r2SCAN + transition-state theory gives a V_O+2H complex in a-InGaZnO (In:Ga:Zn = 1:3:2) (site-averaged) (remark: a learned potential made the glass; not checked against measurements; leaves out hops that are too fast for the theory, which lowers the mean) a log10 of the jump rate in Hz at 250 °C, lowest-barrier H hop between metal neighbours, charge state 0 of 6.8 and a log10 of the jump rate in Hz at 400 °C, lowest-barrier H hop between metal neighbours, charge state 0 of 8.2. RPBE ΔSCF on r2SCAN+rVV10 geometries gives a Mo atom (in ClMoO2; bonded to 2 O and Cl, and to Ni of the surface) of reacted MoO2Cl2 (split into ClMoO2 (on Ni) and Cl (on Ni)) on bare Ni(111) (coverage 1.20 per nm²) (remark: not checked against measurements; other products may be lower; less sure for a transition metal in a compound) a vacuum-referenced Mo 3d5/2 binding-energy shift (work function of the adsorbate-free surface added) vs. gas-phase MoO$_2$Cl$_2$ (Mo bonded to 2 O and 2 Cl) of -4.95 eV.